DFT results

formula & symmetry & system & theory & shortest Si–Te bond length, q = +1 [Å] & off-center distance of the Si dopant, charge state +1 [Å] & shortest Si–Te bond length, q = -1 [Å] & off-center distance of the Si dopant, charge state -1 [Å] \\
\hline
BiSbTe$_{3}$ & P2/m & Si$_{Sb}$, an ordered alloy & r2SCAN+rVV10 & 2.55 & 0.76 & 2.78 & 0.02 \\